Simulation summary

Calculations on TiAl2PbO6 (space group P4/mmm) with AM05 (remark: doubtful: it includes the strain energy of another functional's geometry) yield an enthalpy of formation of -2.34 eV/atom.

With SCAN, we obtain for MoHf2Si6 (space group I4/mmm) (remark: doubtful: it includes the strain energy of another functional's geometry) an enthalpy of formation of -0.33 eV/atom.

With PET-OMAD-S (machine-learned potential), we obtain for ordered Ga0.5Al0.5P0.5Sb0.5 (space group I-4m2) an enthalpy of formation of -0.24 eV/atom.

In the lab, GaN (P63mc) shows a formation enthalpy of -37.7 kcal/mol (N2 equilibrium pressure). With PET-OMat-S (machine-learned potential), we obtain for wurtzite GaN (space group P63mc) (started as wurtzite) (remark: doubtful: it includes the strain energy of another functional's geometry) an enthalpy of formation of -0.52 eV/atom.

With DFT (LDA), we obtain for Nb3Zr2C2N3 (space group R3m) (remark: doubtful: it includes the strain energy of another functional's geometry) an enthalpy of formation of -1.53 eV/atom.

With MACE-MPA-0 (machine-learned potential), we obtain for PtSnS4 (space group P2/m) (remark: doubtful: it includes the strain energy of another functional's geometry) an enthalpy of formation of -0.34 eV/atom.

Calculations on Al3TiHfC4 (space group P-6m2) with PET-OMat-S (machine-learned potential) yield an enthalpy of formation of -0.48 eV/atom.

With rSCAN, we obtain for SnHf2Pb3O9 (space group Pm) an enthalpy of formation of -2.46 eV/atom.